Crystal; Symmetry; System; Theory; Result
Ni4AuIn; C2/m; -; vdW-DF-C09; electronic density of states near the Fermi level (within about 0.2 eV) 1.321 states/eV per atom
Y2HgAl; P4/mmm; on the lattice of Y2ZnAl; MS1; "electronic density of states near the Fermi level (within about 0.2 eV) 0.480 states/eV per atom; average Fermi velocity 4.227 10⁵ m/s"